Computed values

* (100)-oriented In3AsSb2 surface (space group No. 119), film thickness 9.2 Å: PET-OMat-S (machine-learned potential) surface energy 0.4 J/m^2
* (110)-oriented AlAs surface, film thickness 8.1 Å: PET-MAD-S 1.6+D3(BJ) (machine-learned potential) surface energy 1.0 J/m^2
* Ag2Na4SbAs (space group No. 38): LDA (remark: doubtful) effective mass of electrons 0.17 m₀
* Ag2P2Te3S3 (space group No. 8): PBE+D3(BJ) effective mass of electrons 1.18 m₀